Na2HgGeO4 in #82; TASK; calculated difference between the minimum direct gap and the fundamental gap with the TASK functional: 0.13 eV
MgZn2Se3 in Cc; TASK; calculated difference between the minimum direct gap and the fundamental gap with the TASK functional: 0.00 eV
KSnAs in #186; TASK; calculated difference between the minimum direct gap and the fundamental gap with the TASK functional: 0.00 eV
Ta2Te4O13 in Pc; TASK; calculated difference between the minimum direct gap and the fundamental gap with the TASK functional: 0.04 eV
wurtz-stannite Ag2CdSiS4; TASK; calculated difference between the minimum direct gap and the fundamental gap with the TASK functional: 0.00 eV
KTaB2O6 in Pmn21; TASK; calculated difference between the minimum direct gap and the fundamental gap with the TASK functional: 0.20 eV
AgCuAl2Se4 in #121; TASK; calculated difference between the minimum direct gap and the fundamental gap with the TASK functional: 0.00 eV
corundum-type indium sesquioxide; TASK; calculated difference between the minimum direct gap and the fundamental gap with the TASK functional: 0.02 eV